| Formula | Space group | System | Theory | Remark | Result |
|---|---|---|---|---|---|
| GeSi5 | I-4m2 | (110) biaxial strain, ε = -1.5% | PET-MAD-S 1.6 (machine-learned potential) | without LO-TO splitting | highest zone-center phonon 509 cm-1 |
| ZrTaPtZn | P4mm | - | DFT (PBE) | - | density of states within about 0.2 eV of the Fermi level 0.954 states/eV per atom; mean Fermi velocity 3.652 10⁵ m/s |
| Pb3S2Se | I4/mmm | - | DFT (PBEsol) | - | volume 26.6 Å³/atom |
| Ca3Cu2O4Cl2 | I4/mmm | +1% biaxial strain in the (001) plane | DFT-LDA | doubtful | density of states within about 0.4 eV of the Fermi level 0.143 states/eV per atom; mean in-plane stress, positive in tension 3.032 GPa |
| Fe5Co4Ni | P4/mmm | - | DFT (PBEsol) | - | volume 11.0 Å³/atom |
| ordered Ge0.75Si0.25O2 | Imm2 | - | WC | doubtful: it includes the strain energy of another functional's geometry | energy relative to the Cmmm order 3.019 meV/atom |
| ordered Ta0.25Nb1.75CN | C2 | +2.4% (001) biaxial strain, out-of-plane dimension fixed | DFT (PBEsol) | - | density of states within about 0.4 eV of the Fermi level 0.555 states/eV per atom; energy relative to the unstrained cell 26.02 meV/atom; mean in-plane stress, positive in tension 15.21 GPa |
| HfPtSi | F-43m | - | DFT-LDA | - | hole mass (harmonic mean over directions) 0.458 m_e; shear modulus (Hill average) 73.65 GPa; Young's modulus (Hill average) 195.1 GPa; elastic constant C11 258.8 GPa; elastic constant C12 148.7 GPa |